DFT results

We ran PET-OMAD-S (machine-learned potential) on the (11-20) surface of CuPt-ordered Ga2PAs in R3m (5.9 Å film) and found that its surface energy γ is 0.77 J/m2.

When a (010) slab of monoclinic CuAl₃ in C2/m (t_film = 5.6 Å) is calculated with DFT (PBEsol), the work function φ is 4.42 eV.

We ran DFT (PBE) on CdInGaO4 in Imma and found that its Hill shear modulus is 49.61 GPa, its modulus of elasticity (Hill average) is 132.8 GPa and its energy relative to the composition-weighted average of CdIn₂O₄ and CdGa₂O₄ in their Fd3̄m forms is 16.88 meV/atom.

We ran MACE-MPA-0 (machine-learned potential) on Mg3BeO4 in Cm and found that its E_f is -2.69 eV per atom.

When L12 FePd₃ is calculated with DFT (PBE), the volume per atom is 14.7 A^3/atom.

When the neutral Se vacancy (site 5 of 7) in trigonal TiPt₃SSe₇ in P3m1 (pure-element reservoirs, 36-atom supercell) is calculated with PBE+D3(BJ), the energy of formation is 1.80 eV.

We ran DFT (PBEsol) on Al3GaAs2Sb2 in Pmm2 and found that its volume per atom is 25.9 A^3/atom.

When rhombohedral Li₂TaNbO₆ in R3 is calculated with DFT (r2SCAN), the volume per atom is 10.5 A^3/atom.